Computed values

According to PET-MAD-S 1.6 (machine-learned potential), Ir$_{2}$TiHfSi$_{4}$ [#6] (-3% uniaxial strain along [010]) has a strain energy of 2.841 meV/atom and a uniaxial stress (tension positive) of -2.057 GPa.

At the DFT-PBEsol level, AlGaBP$_{3}$ [#20] (+4.5% shear strain between [010] and [001]) shows a calculated smallest valence-to-conduction band gap at the same k-point of 1.208 eV.

According to DFT-PBEsol, InGaMgO4 [R3m] (+1.5% biaxial strain in the (0001) plane) has a calculated energy band gap of 1.97 eV.

In experiments on CuCl (F-43m), a = 5.416 Å (nantokite) and the density is 4.138 g/cm³ (nantokite, 298 K, X-ray density). According to DFT-PBEsol, γ-CuCl has a unit-cell edge length a of 5.295 Å, a ρ of 4.429 g/cm³, an avg. NN distance r$_{NN}$ of 2.293 Å, a smallest first-neighbour distance of chlorine of 2.293 Å and a distance from Cl to its farthest first-shell neighbor of 2.293 Å.